| compound | case | method | remark | result |
|---|---|---|---|---|
| melt-quenched amorphous InGaZnO4 (quench rate 3 K/ps) | metal with a share of the trapped electrons at an O vacancy (charge 0) | r2SCAN ΔSCF | not checked against measurements; a learned potential made the glass; some sites may ionize in a larger cell; some sites include a lasting rearrangement of the glass | avg. ΔBE(Zn 2p) (11 Zn sites, vs. mean Zn BE of the defect-free film) -0.06 eV; lower end of the range of Zn 2p binding-energy shifts ΔEb at 11 Zn sites (zero at the Zn mean of the film without defects) -0.43 eV; Zn 2p chemical shift with respect to the average Zn 2p binding energy in the defect-free film, highest of 11 sites where that atom is zinc 0.25 eV; 1σ spread of the Zn 2p core-level binding-energy shift over 11 sites where that atom is Zn 0.25 eV |
| amorphous indium gallium zinc oxide with an atomic ratio of In:Ga:Zn = 5:1:3 | Zn atom (neighbours O at 1.91, 1.98, 2.02 and 2.04 Å; nearest metal Zn at 2.99 Å; 3.75 Å from the defect) at interstitial H (charge +1; as a hydroxyl; nearest metals Zn at 2.4 Å, In at 2.5 Å, In at 2.8 Å, In at 3.0 Å and In at 3.1 Å) | LAK ΔSCF on r2SCAN geometries | not checked against measurements; a learned potential made the glass; without the cell's charged background, about 0.2 eV higher per unit of positive charge | Zn 2p core-level binding energy shift relative to the Zn average in the defect-free film 0.20 eV |
| amorphous In-Ga-Zn oxide (In:Ga:Zn = 1:1:2) | Zn atom (neighbours O at 1.98, 1.99 and 2.01 Å; H at 1.67 Å; nearest metal Zn at 2.73 Å; 1.67 Å from the defect) at an O vacancy holding one H (charge +1; as H on metal; the missing O was bonded to 1 In, 1 Ga and 2 Zn; nearest metals Zn at 1.9 Å, Zn at 1.9 Å, In at 2.3 Å, Ga at 2.9 Å and Ga at 3.6 Å) | LAK ΔSCF on r2SCAN geometries | not checked against measurements; a learned potential made the glass; without the cell's charged background, about 0.2 eV higher per unit of positive charge | Zn 2p core-level binding energy shift relative to the Zn average in the defect-free film 0.42 eV |
| amorphous indium gallium zinc oxide with an atomic ratio of In:Ga:Zn = 2:1:1 | Zn atom (neighbours O at 1.88, 1.95, 1.97 and 2.00 Å; nearest metal In at 3.03 Å), defect-free, quenched sample 4 | HSE06 ΔSCF on r2SCAN geometries | not checked against measurements; a learned potential made the glass | Zn 2p core-level binding energy shift relative to the Zn average in the defect-free film -0.48 eV |